First-principles data

With PBE+D3(BJ), we obtain for molybdic oxide (Ama2) (in the unit cell of CrO$_{3}$) (remark: doubtful) a hole conductivity effective mass (directional harmonic mean) of 2.086 m_e.
With DFT (PBEsol), we obtain for MnAl4 (Im-3m) a calculated density of 3.125 g/cm^3, an avg. NN distance r$_{NN}$ of 2.413 Å, an a-axis lattice constant of 5.573 Å and an average distance from the Al site to its 2 nearest neighbors of 2.413 Å. Experimentally, MnAl4 (phase not stated) has a density of 3.624 g/cm³ (X-ray).